Within EV93, Ir substituting for Sb in Y3SbO7 [Cmcm] (1 in 4) is found to have a total magnetic moment per cell of 1.998 μB and a largest local spin magnetic moment μ_spin of 1.240 μB.
The (11-20) surface plane of hexagonal ScNbC2 [P6_3/mmc, no. 194] (8.0 Å film) was studied in PBEsol, where its calculated bandgap equals 0.00 eV.
Within PBEsol, Gd-site In (InGd) (site 1 of 2) in cubic gadolinium oxide [Ia-3, no. 206] (1 in 16) is found to have a total magnetic moment per cell of 105 μB and a largest local spin magnetic moment μ_spin of 6.852 μB.
Within MS-PBEl, Te-site Br (BrTe) in monoclinic Pt2Se3Te [P2/m, no. 10] (1 in 4) is found to have a density of electronic states g(E) within roughly 0.4 eV on either side of the Fermi level of 0.326 states/eV per atom.
cubic MgFeIr2 [Fm-3m, no. 225] was studied in MVS, where its density of electronic states g(E) within roughly 0.2 eV on either side of the Fermi level equals 0.303 states/eV per atom, its Fermi-surface average of v_F equals 6.865 10⁵ m/s, its near-E_F spin polarization equals 31.79 % and its largest local spin magnetic moment μ_spin equals 3.409 μB.
Within MACE-MPA-0 (machine-learned potential), the (010) surface of CoNiAs [Pnma] (5.2 Å film) is found to have a γ_surf of 1.44 J m-2.
Within r2SCAN+rVV10, tetragonal V5MoSi2 [P-4m2, no. 115] is found to have a density of electronic states g(E) within roughly 0.4 eV on either side of the Fermi level of 1.013 states/eV per atom.
Within PET-OMat-S (machine-learned potential), Co-site W (WCo) in L21 TaCo2Al (1 in 16) is found to have a substitutional energy of 1.66 eV.
Within LDA, a sheet of Ga2SeS [P2/m] (2 layers) is found to have a m_h* (harmonic average over directions) of 2.724 m0.
The (11-20) surface plane of hexagonal TaCu2 [P6/mmm, no. 191] (10.5 Å film) was studied in HSE06, where its density of electronic states g(E) within roughly 0.2 eV on either side of the Fermi level equals 0.600 states/eV per atom.
Within r2SCAN+D3(BJ)-ATM, CaMgCu [P-62m] is found to have an E_form of -0.09 eV/atom.
WCo2Ni [I4/mmm] was studied in PBEsol, where its density of electronic states g(E) within roughly 0.2 eV on either side of the Fermi level equals 1.175 states/eV per atom, its Fermi-surface average of v_F equals 2.196 10⁵ m/s, its polycrystalline shear modulus in the Voigt-Reuss-Hill approximation equals 135.5 GPa, its Young's modulus (Voigt–Reuss–Hill average) equals 352.6 GPa, its elastic stiffness c11 equals 406.4 GPa and its elastic stiffness c12 equals 239.5 GPa.